Simulation summary

r²SCAN gives La4Pd4Zn3Sn [Pm] a mean bond length at the Zn site for 4-fold coordination of 2.742 Å and a mean bond length at the Sn site for 4-fold coordination of 2.782 Å. r²SCAN gives Cd2Zn4S3Se3 [Cm] a mean bond length at the Zn site for 4-fold coordination of 2.407 Å.